BiAuCl4 [P4122], (100)-oriented surface | r2SCAN | surface energy 0.1 J/m²
Zn8Ta7O24(NSO3) [P1] | r2SCANh | net moment 0.0 μB per atom
YMnTiO4F [Pnma] | HSE06 | largest atomic moment 4.18 μB | magnetisation 0.00 T | lead of parallel spins over the best other order -16 meV per magnetic atom
NaNbF6 (sodium hexafluoroniobate) [R-3], (0001)-oriented surface | DD-RSH-CAM, as a correction to r2SCAN+rVV10 | ionisation energy by DD-RSH-CAM 15.54 eV | electron affinity by DD-RSH-CAM 3.52 eV
MgZn2TeSe2 [I-4m2] | HSE06 | theoretical least direct gap 2.31 eV
Ta9S [Amm2] | r2SCAN+D4 | bulk modulus 206 GPa
Sr15LaAcHf15O48 [P1], compare: mixture | PBEsol against the same mixture relaxed again | energy in PBEsol above the mixture of its competing phases 16 meV per atom
LaIr2Al9 [P6/mmm] | r2SCAN | density 5.66 g/cm³ | energy above competing phases 70 meV/atom | cohesive energy 4.80 eV/atom | states at Fermi level 0.23 per eV per atom
WReGa [P4/nmm] | vdW-DF-cx | density 16.42 g/cm³ | energy above competing phases 2 meV/atom | states at Fermi level 0.16 per eV per atom
ThNiAuGaAl [P4/nmm], (112) surface | r2SCAN (remark: on (112), with the saddle 0.27 eV below the gas) | barrier to splitting gaseous NH3 in r2SCAN 0.00 eV
Ag2BeGeS4 [Pmn21] | HSE06 | net moment 0.0 μB per atom
LiLa4Zn3 [I4/mmm] | r2SCAN (remark: the magnetic order is undecided) | net moment 0.1 μB per atom
LiY4AlSi2 [I4/mcm] | PBEsol | theoretical band gap 0.0 eV
Sc2Mo3O12 (scandium molybdate) [P2/c] | HSE06 | theoretical band gap 4.1 eV
HfNbAl2 [I4/mmm], (111)-oriented surface | r2SCAN | surface energy 2.1 J/m²
Y2Ni [P3m1] | r2SCAN | energy of formation -0.2 eV per atom
Ag8CuMg15Ga7SnS32 [P1], (101) surface | r2SCAN (remark: may be polar) | surface energy 0.6 J/m²
BaPtAs2 [Cmcm] | r2SCAN | density 8.52 g/cm³ | energy above competing phases 27 meV/atom | cohesive energy 4.33 eV/atom | states at Fermi level 0.32 per eV per atom
La2WO6 [P212121] | r2SCAN+U | bulk modulus 119 GPa
Ti3MoC4 [P63/mmc], (10-12)-oriented surface | r2SCAN | surface energy 2.9 J/m²
Li2ZnSnS3 [R3m] | r2SCAN | net moment 0.0 μB per atom
Rb2LiGdH6 [Fm-3m], (100) surface | r2SCAN | surface energy 0.3 J/m²
Ce3Ru2ZnN [Fd-3m] | PBEsol | net moment 0.0 μB per atom
Al2TaVN4 [Pmmn], (001)-oriented surface | r2SCAN | surface energy 2.3 J/m²
LaRh2P2 [I4/mmm] | r2SCAN (remark: the magnetic order is undecided) | largest atomic moment 0.31 μB | magnetisation 0.00 T | size of the spin polarisation at Fermi level 0.00 % | lead of parallel spins over the best other order -3 meV per magnetic atom
Ti3Au2N2 [P-3m1], (0001)-oriented surface | r2SCAN | adsorption energy of whole H2O in r2SCAN -0.26 eV
Nb4Mo10P7S14 [P63] | r2SCAN+rVV10 | barrier to sliding 1.84 meV/Å² | barrier to sliding, at the harder gap if there are two 1.84 meV/Å²
Lu2WO6 [P2/c] | HSE06 | theoretical least direct gap 4.75 eV | theoretical band gap with spin-orbit coupling 4.66 eV
Sr4Ti4Ge5O22 [P21/c], vanadium replacing germanium | the study of a defect (r2SCAN, against HSE06's band edges, with one trapped carrier's self-interaction removed) | defect's formation energy in mid-gap, under the growth that favours it -1.11 eV
RaGeO3 [P63/mmc] | r2SCAN | density 7.74 g/cm³ | cohesive energy 5.12 eV/atom
AuTi15O32 [P-1] | r2SCANh | energy of formation -3.1 eV per atom
K5Au3Hf4O12 [C2/m] | r2SCAN | density 7.63 g/cm³ | energy above competing phases 75 meV/atom | cohesive energy 5.51 eV/atom